r²SCAN gives CsZnBP2O8 in P-1 a conduction-band density-of-states effective mass of 0.56 mₑ, a conduction band effective density of states Nc at 300 K of 1e+19 per cm³, an E_CB2 − E_CB1 of 1.80 eV, an effective hole mass of 16 mₑ, a mdh* of 17 mₑ and a valence band effective density of states Nv at 300 K of 1.7e+21 per cm³.
r²SCAN+U predicts that Ba2FeCmO6 in Fm-3m has a g(EF) of 0.18 per eV per atom.
r²SCAN predicts that SrPt4Ga2 in P42/mnm has a mean atomic volume of 17.7 A^3/atom.
r²SCAN gives MgIn7 in Fm-3m an elastic stiffness constant C11 of 52.1 GPa, an elastic stiffness constant C12 of 39.7 GPa and an elastic stiffness constant C44 of 8.3 GPa.
r²SCAN predicts that Li2InSbS4 in P2/m has a nearest-neighbour bond length d(In–S) of 2.65 Å, a nearest-neighbour bond length d(Li–S) of 2.66 Å and a nearest-neighbour bond length d(Sb–S) of 2.73 Å.
r²SCAN predicts that Zr4IrAg in P4/mmm has a worst-axis ρ0λ of 39.0 ×10⁻¹⁶ Ω m².
r²SCAN+rVV10 gives C4H14CdCl2N2O5S in P21 an average electron effective mass of 0.83 mₑ.
r²SCAN+rVV10 predicts that PtIr2Te6 in C2/m has a bare intraband plasma frequency ħω_p of 2.91 eV, a smallest eigenvalue of the unscreened plasma frequency tensor of 2.12 eV, a lowest plasmon frequency of 19.13 eV, a fraction of incident sunlight absorbed by an opaque specimen of 50 %, a luminous transmittance of a 10 nm thick film of 21 % and a spectral width of the indefinite-permittivity range of 0.00 eV.
r²SCAN shifted to the HSE06 gap predicts that post-perovskite NaMgF3 has a static index of refraction (electronic only) of 1.36, an ion-clamped dielectric constant of 1.86, a refractive index at 589 nm of 1.37, a Δn (long-wavelength limit) of 0.008, a birefringence (λ = 589 nm) of 0.009 and a reciprocal dispersive power of 120. In the lab, NaMgF3 (neighborite, Pnma) shows a size of the birefringence of 0.003 (at 589 nm). In the lab, NaMgF3 (orthorhombic perovskite (neighborite), Pnma) shows a refractive index of 1.364 (at 589 nm).
r²SCAN gives Ba2CaRuO6 in Fm-3m a nearest-neighbour bond length d(Ru–O) of 1.91 Å, a nearest-neighbour bond length d(Ca–O) of 2.26 Å and a nearest-neighbour bond length d(Ba–O) of 2.95 Å.
r²SCAN gives CsAgBiF6 in P1 a conduction-band density-of-states effective mass of 19 mₑ, a conduction band effective density of states Nc at 300 K of 2.1e+21 per cm³, a CB1–CB2 separation within the CBM spin channel of 3.51 eV, an effective hole mass of 40 mₑ, a mdh* of 15 mₑ and a valence band effective density of states Nv at 300 K of 1.4e+21 per cm³.
HSE06 gives FrHoCdSe3 in Cmcm (remark: 4f levels left out) a theoretical band gap of 2.97 eV.